- O interstitial defect in a low-density amorphous InGaZnO4 network (5.53 g cm⁻³), charge 0, as a peroxide ion, with O bonded to Zn at 1.89 Å, In at 2.10 Å, and O bonded to Ga at 1.88 Å, Zn at 2.13 Å: r²SCAN (remark: a learned potential made the glass) bond length d(O-O) 1.466 Å, highest defect-mode frequency in the harmonic, fixed-host approximation 929 cm-1, average partial charge of that oxygen from Bader analysis -0.70 e